- Pd4Pt2B (space group Fddd): r²SCAN average atomic basin volume of palladium from Bader analysis 14.9 Å³, average atomic basin volume of platinum from Bader analysis 17.2 Å³, average atomic basin volume of boron from Bader analysis 5.0 Å³
- KGaHfCl6 (space group P-31c): r2SCAN+rVV10 absolute value of eQV_zz/h at the gallium nucleus 4.18 MHz, frequency of the uppermost Ga NQR line 2.09 MHz, main component Vzz of the EFG tensor at Hf 0.65 ×10²¹ V/m², ηQ(Hf) 0.00, absolute value of eQV_zz/h at the hafnium nucleus 53.3 MHz, frequency of the uppermost Hf NQR line 11.4 MHz
- Mn2VGe (space group Fm-3m): r²SCAN volume scaling exponent of the magnetic moment 0.99, B 109 GPa
- CaEuH2Br2 (space group P4mm): r²SCAN calculated band gap 0.95 eV